Q: What does r2SCAN+rVV10 give for an antiparallel CdI₂ bilayer at the midpoint of the sliding path from AbC AcB to AbC BaC (sites labeled bottom to top, uppercase for anions and lowercase for cations) (remark: not checked against measurements)?
A: The E − E(AbC AcB) is 15.95 meV per unit cell and the interlayer spacing d (between the facing atomic planes) is 3.629 Å.